Computed values

Crystal	Symmetry	System	Functional	Remark	Result
Sr2MnSbO6	I4/m	-	r2SCAN+U	-	mean on site force constant (Sr) 107 N/m; mean on site force constant (Mn) 300 N/m; mean on site force constant (Sb) 585 N/m; mean on site force constant (O) 184 N/m
TaIrSi	Pnma	-	r2SCAN+SOC	The undoped crystal's own electrons and holes change the coefficient by 10 μV/K or more up to 10²¹ per cm³ at 300 K, up to 10²¹ at 600 K and up to 10²¹ at 900 K, and the second set's often at heavier doping and lower temperature too. Those values, of which some even have their sign reversed, hang on the overlap, and on giving electrons and holes the same relaxation time. HSE06 gives these bands no gap	undoped conductivity over relaxation time (a, 300 K) 61 ×10¹⁸ per Ω m s; undoped conductivity over relaxation time (a, 600 K) 59 ×10¹⁸ per Ω m s; undoped conductivity over relaxation time (a, 900 K) 59 ×10¹⁸ per Ω m s; undoped conductivity over relaxation time (b, 300 K) 78 ×10¹⁸ per Ω m s; undoped conductivity over relaxation time (b, 600 K) 80 ×10¹⁸ per Ω m s; undoped conductivity over relaxation time (b, 900 K) 85 ×10¹⁸ per Ω m s
LaAuO	P4/nmm	-	r2SCAN	-	static dielectric constant 24.2
α-FeF3	-	at 600 K	r2SCAN+U	-	lattice thermal conductivity within one 100 nm grain (a) 2.7 W/(m K); lattice thermal conductivity within one 100 nm grain (b) 2.7 W/(m K); lattice thermal conductivity within one 100 nm grain (c) 3.6 W/(m K)